r2SCAN+rVV10 predicts that Sr3(BO3)As (space group P6_3/mmc) has a compression modulus of 61 GPa.
r2SCAN+U gives VOF2 (space group Cc) an enthalpy of formation of -2.9 eV/atom.